α-Al2O3 in R-3c, interstitial Fe, charge 0, spin 1, about S6 symmetry, nucleus: Al with 6 O at 1.84 to 1.98 Å, 3.68 Å from the atom with the most spin, mean of 6 alike | DD-PBE0 on HSE06 geometries (remark: the isotropic part lacks core polarization) | isotropic hyperfine parameter a for ²⁷Al 1.38 MHz | ²⁷Al anisotropic hyperfine constant b (A∥ = a + 2b) 0.44 MHz
2H-AlN, C_N-Hᵢ associate, charge +1, spin 1/2, about Cs symmetry, nucleus: Al with 3 N at 1.83 to 1.88 Å, 1 H at 1.97 Å and 1 C at 2.03 Å, 2.03 Å from the atom with the most spin, mean of 2 alike | hybrid DFT (HSE06) (remark: the isotropic part lacks core polarization) | isotropic hyperfine parameter a for ²⁷Al -17.0 MHz | ²⁷Al anisotropic hyperfine constant b (A∥ = a + 2b) 3.56 MHz